Calculated properties

amorphous SiO2 with 4.1 OH/nm², reaction BuPO3H2 → O2P(OH)Bu* + H* (by O-H scission, opening one of the surface's Si-O bonds; BuPO3H2 = butylphosphonic acid), 1.45 nm² supercell by HSE06-D3(BJ)//r²SCAN+rVV10 (remark: r2SCAN+rVV10 missed its lab check on barriers; an unconfirmed saddle; one patch of a glass that a learned potential made; the slab has a lower form) -> reaction barrier from the adsorbed state 0.46 eV, E_TS − E(separated reactants) -1.24 eV
β-Si3N4(0001) with 6.0 OH and 6.0 NH per nm², etch step (*N)2(*NH)Si(OH) + HF(g) → (*N)(*NH)SiF(OH) + *NH (HF breaking the Si-N back bond (to *N), with a neighbouring group of the surface as the proton's relay), 1.50 nm² cell by rev-vdW-DF2//r²SCAN+rVV10 (remark: r2SCAN+rVV10 missed its lab check on barriers; the surface is metastable, as it has a lower form) -> activation energy E_a with respect to the adsorbed reactant state 1.33 eV, relative TS energy (separated reactants = 0) 0.79 eV, ΔE‡_rev (from an intermediate) 0.86 eV, overall activation energy (maximum energy increase from any state to any subsequent state) 1.33 eV
Si(111) with a monolayer of H (one on each outermost Si atom), etch step (*Si)SiF3 + HF(g) + H2O(g) → *SiH + H2O(g) + SiF4(g) (HF breaking the last Si-Si back bond, with H2O as the proton's relay), 1.15 nm² surface cell by HSE06-D3(BJ)//r²SCAN+rVV10 with a CCSD(T) cluster correction (remark: r2SCAN+rVV10 missed its lab check on barriers; a lower path may exist) -> activation energy E_a with respect to the adsorbed reactant state 1.79 eV, relative TS energy (separated reactants = 0) 1.13 eV, reverse barrier height measured from the adsorbed product state 2.67 eV
amorphous HfO2 with 6.7 OH/nm², reaction [C2H3O2]* + Hf(OtBu)4 → OtBu* + [C2H3O2]Hf(OtBu)3* (Hf(OtBu)4 = tetrakis(tert-butoxo)hafnium) at a full inhibitor layer of acetic acid (bound by AcOH + OH* → C2H3O2* + H2O; 6.7 per nm²), less one molecule per cell,, 1.19 nm² supercell by r²SCAN+rVV10 (remark: not checked against measurements; crowded by its periodic images; from a constrained structure, not a true saddle; one patch of a glass that a learned potential made; other bonds change too) -> reaction barrier from the adsorbed state 1.79 eV
Cl-covered Si(001)-2×1, strained by +1.5% in its plane, reaction Ge (second layer) + Si (top layer) → Ge (top layer) + Si (second layer) (direct exchange between the top two layers; the two bonded atoms swap places directly, with no adatom or vacancy to help), 2.44 nm² cell by HSE06-D3(BJ)//r²SCAN+rVV10 (remark: not checked against measurements) -> activation energy 3.45 eV, E_a,rev 3.12 eV